First-principles data

Within DFT-PBEsol, Si substituting for Ga in B2 CoGa in Pm-3m (1 in 16) is found to have a lattice parameter a of 2.835 Å, a mean dopant–neighbour distance over the 8 closest atoms of 2.390 Å and a lattice volume change on a per-atom basis of -0.489 %.
Si5CGe4(010) surface in Cm, #8 (3.7 Å thin film) was studied in DFT-r2SCAN, where its E_vac − E_VBM equals 5.30 eV.
FePd2Ni5 in I4/mmm, #139 was studied in DFT-PBEsol (remark: without LO-TO splitting), where its top zone-centre optical mode equals 290 1/cm.
La2ScFeO6 in P-1, #2 was studied in PBEsol+DMFT (remark: not the ground state), where its long-time d-shell moment in the paramagnet (maximum over sites) equals 4.687 μB and its maximum equal-time d-shell moment equals 4.716 μB.
Within PET-OMat-S (machine-learned potential), Yb2Pd5Pt in I4/mmm, #139 is found to have a bulk modulus B0 of 139 GPa.
A (110) film of Ru2AuAl3 (about 11 Å thick (on the ordered crystal's own axes), with In for the outermost Al) was studied in DFT-HSE06, where its D(E) averaged from about 0.2 eV below to about 0.2 eV above EF equals 0.272 states/eV per atom.
Within HSE06+D3(BJ), a neutral vacant Cl site (2-fold site) in OsCl4 in Cmmm, #65 (30-atom host supercell, Os-rich regime) (remark: doubtful: it includes the strain energy of another functional's geometry) is found to have a defect formation energy of 2.35 eV.
MgAsP in Pna21, #33 was studied in DFT-r2SCAN, where its cell volume per atom equals 25.0 Å^3/atom.
Ti4Nb3Pd in Pmmm, #47 was studied in DFT-r2SCAN, where its D(E) averaged from about 0.4 eV below to about 0.4 eV above EF equals 1.389 states/eV per atom.
InGa6Sb7 in P1, #1 was studied in AM05, where its calculated energy gap between occupied and unoccupied states equals 0.020 eV.
The (010) surface of Au2Sn2Sb in Cmc21 (6.3 Å film) was studied in DFT-PBEsol, where its surface formation energy equals 0.56 J m-2.
Within rev-vdW-DF2, MgAg2Cu(110) surface in Fm-3m, #225 (11.1 Å thin film) is found to have an electron work function of 4.50 eV.
Within r²SCAN-L, Mg2HfPt3 in P-3m1 is found to have a D(E) averaged from about 0.4 eV below to about 0.4 eV above EF of 0.454 states/eV per atom.
Within DFT (LDA), a (100)-cut slab of Na3H2I (approximately 9 Å thick, indexed in the ordered unit cell, with Rb on the outermost Na sites) is found to have an E_vac − E_VBM of 3.97 eV.
The (10-10) surface of Ca3RhGa3Ge2 in P-62m (11.9 Å film) was studied in DFT-r2SCAN, where its D(E) averaged from about 0.2 eV below to about 0.2 eV above EF equals 0.553 states/eV per atom.
Ga4N2PAs(010) surface in Cm, #8 (5.3 Å thin film) was studied in DFT-PBEsol, where its calculated smallest valence-to-conduction band gap at the same k-point equals 1.005 eV.
Zn4STe3(100) surface in I-42m, #121 (8.8 Å thin film) was studied in DFT-PBEsol, where its calculated bandgap equals 0.62 eV.
Cr substituting for Zr in cubic BaZrO3 in Pm-3m (12.5% Cr) was studied in PBEsol+U, where its M_tot per cell equals 2 μB and its highest spin moment of any atom equals 2.286 μB.
Measurements on AgSbTe2 (Fm-3m) find a formation enthalpy of -44.5 kJ/mol, or -0.115 eV/atom (298 K, EMF). AgSbTe2 in C2/m, #12 was studied in PET-OMat-S (machine-learned potential), where its ΔHf equals -0.09 eV/atom.
Within N12, Hf substituting for vanadium in TaVPt6 in P4/mmm, #123 (1 out of 4) is found to have a D(E) averaged from about 0.4 eV below to about 0.4 eV above EF of 0.688 states/eV per atom, a spin polarization P close to the Fermi level of 59.06 %, a M_tot per cell of 7.316 μB and a highest spin moment of any atom of 1.921 μB.
MgZnHg2SeTe3 in Pmm2, #25 was studied in DFT-PBEsol, where its crystal density equals 6.405 g/cm^3, its average nearest-neighbor distance equals 2.632 Å, its lattice parameter a equals 4.451 Å, its unit-cell edge length b equals 8.890 Å, its cell length c equals 6.242 Å and its average distance between Zn and its 4 nearest neighbours equals 2.636 Å.
In experiments on undoped Cu2ZnGeSe4 (tetragonal), the band gap is 1.63 eV. Re substituting for Cu in stannite Cu2ZnGeSe4 (1 out of 8) was studied in DFT-HSE06, where its calculated largest gap near EF equals 0.422 eV and its calculated energy gap between occupied and unoccupied states equals 0.000 eV.
Ti2VC3 in I4/mmm, #139 was studied in GFN1-xTB (tight binding), where its elastic tensor component C44 equals 114.1 GPa and its νH equals 0.292.
Within SevenNet-0 (machine-learned potential), CaNi2P4(100) surface in Fddd, #70 (5.1 Å thin film) is found to have a surface formation energy of 0.50 J m-2.